We ran TM on zirconium scandium nitride (Zr$_2$ScN) (space group P6$_3$/mmc) and found that its average DOS within approximately ±0.2 eV of the Fermi level is 1.045 states/eV per atom.